DFT results

InGaAl₂N₄ (space group P-42c), Mg atom occupying an In lattice site, 1 out of 4 by HSE -> substitution energy E_sub 0.47 eV
K2Mo3As3 (space group P-6m2), Ta substituting for Mo (site 2 of 2), 1 in 12 by BEEF-vdW (remark: doubtful: it includes the strain energy of another functional's geometry) -> substitution energy E_sub 0.07 eV
La₂AuGe (space group P4/mmm), Pt atom occupying an Au lattice site, 1 out of 8 by r²SCAN-L (remark: doubtful: it includes the strain energy of another functional's geometry) -> substitution energy E_sub -0.62 eV
Mg₂Pt₃Al (space group Cmmm), Cu atom occupying a Mg lattice site (site 3 of 3), 1 out of 12 by r²SCAN -> substitution energy E_sub 1.07 eV
NiBiTe (space group P3m1), Sb atom occupying a Bi lattice site, 1 out of 9 by BLYP (remark: doubtful: it includes the strain energy of another functional's geometry) -> substitution energy E_sub -0.08 eV
Ba2ZnNAs (space group P21/m), Al substituting for Zn, 1 in 8 by r²SCAN -> substitution energy E_sub -0.26 eV
CaIrO3-type MgGeO₃, Si atom occupying a Mg lattice site, 1 out of 6 by HSE (remark: doubtful: it includes the strain energy of another functional's geometry) -> substitution energy E_sub 4.45 eV
H₆AlO₄I (space group C2/c), Se atom occupying an I lattice site, 1 out of 4 by HSE -> substitution energy E_sub 2.25 eV
ZrNb₃C₃ (space group R3m), Hf atom occupying a Zr lattice site, 1 out of 4 by HSE -> substitution energy E_sub -0.03 eV
Cu₃N (space group Pm-3m), Mo atom occupying a Cu lattice site, 1 out of 24 by r²SCAN -> substitution energy E_sub 2.14 eV
MgV2O4 (space group I41/amd), Ca substituting for Mg, 1 in 4 by GGA-PBEsol (remark: not the ground state) -> substitution energy E_sub -0.24 eV
Mn₈N (space group Fm-3m), P atom occupying a N lattice site, 1 out of 4 by r²SCAN (remark: doubtful: the cells may be in different spin or electronic states, so their differences needn't come from the stated change) -> substitution energy E_sub 1.52 eV
Ca₃SiO (space group Imma), Bi atom occupying a Si lattice site, 1 out of 8 by AM05 (remark: doubtful: it includes the strain energy of another functional's geometry) -> substitution energy E_sub -0.79 eV
Ru₅Pt (space group P-62m), Cu atom occupying a Ru lattice site (next to 3 Pt and 9 Ru), 1 out of 30 by GGA-PBEsol -> substitution energy E_sub 0.97 eV
L12 TiPt₃, Au atom occupying a Ti lattice site, 1 out of 8 by optB88-vdW (remark: doubtful: it includes the strain energy of another functional's geometry) -> substitution energy E_sub 2.62 eV
orthorhombic CaZrO₃ (space group Pnma), Au atom occupying a Zr lattice site, 1 out of 8 by LDA (remark: doubtful: it includes the strain energy of another functional's geometry) -> substitution energy E_sub 11.80 eV
AlSnO3 (space group P-31m), Cd substituting for Al, 1 in 6 by GGA-PBEsol -> substitution energy E_sub 7.73 eV
Ge₄Si₅C₃ (space group P3m1), Sb atom occupying a Ge lattice site (site 1 of 4), 1 out of 12 by OFR2 (remark: doubtful: it includes the strain energy of another functional's geometry) -> substitution energy E_sub 0.71 eV
TiSn₃SSe₇ (space group Pm), Sb atom occupying a Se lattice site (site 3 of 7), 1 out of 14 by LDA (remark: doubtful: it includes the strain energy of another functional's geometry) -> substitution energy E_sub 0.99 eV
K₂Sc₂Bi₂Se (space group I4/mmm), Sb atom occupying a Se lattice site, 1 out of 5 by PET-OMat-S (machine-learned potential) -> substitution energy E_sub 2.63 eV
cubic SrFeO₃, Al atom occupying a Fe lattice site, 1 out of 8 by GGA-PBEsol (remark: doubtful) -> substitution energy E_sub -3.59 eV
Ge₂SSe (space group P3m1), Bi atom occupying a Se lattice site, 1 out of 9 by MACE-MPA-0 (machine-learned potential) (remark: doubtful: it includes the strain energy of another functional's geometry) -> substitution energy E_sub 1.22 eV
Sr₂Ni₂As₂N (space group C2/m), Ge atom occupying an As lattice site, 1 out of 8 by r²SCAN -> substitution energy E_sub 0.69 eV
Co₃Pd (space group P4/mmm), Au atom occupying a Pd lattice site, 1 out of 8 by GGA-PBEsol -> substitution energy E_sub 0.34 eV